{"compound": "O8 Sn1 Ti3", "space_group": "P2, monoclinic", "system": "uniaxially strained by -0.75% along [100]", "method": "r²SCAN", "length of lattice vector a [angstrom]": 4.570, "lattice parameter b [angstrom]": 5.611, "c [angstrom]": 4.995, "mass per unit volume [g cm⁻³]": 5.061, "average nearest-neighbour interatomic distance [angstrom]": 1.905, "shortest Ti–neighbor distance in the first coordination shell [angstrom]": 1.860}